Simulation summary

Within r2SCAN, tetragonal TaPt6Ga in P4/mmm is found to have a unit-cell parameter a of 3.954 Å, a lattice parameter c of 7.866 Å, a density of 19.19 g/cc and a mean nearest-neighbor separation of 2.773 Å.

Within HSE06, Sr2CoZnO2S2 in P3m1 is found to have a unit-cell parameter a of 3.921 Å, a lattice parameter c of 11.55 Å, a density of 4.271 g/cc and a mean nearest-neighbor separation of 2.143 Å.